DFT results

crystal  symmetry  functional  result
Ga6AlN2Sb5  Cm  PET-OMat-S (machine-learned potential)  lowest optical phonon at the zone centre (negative if imaginary) -92.92 cm⁻¹
Co4Ni3  I4/mmm  PET-OMat-S (machine-learned potential)  volume 11 Å³/atom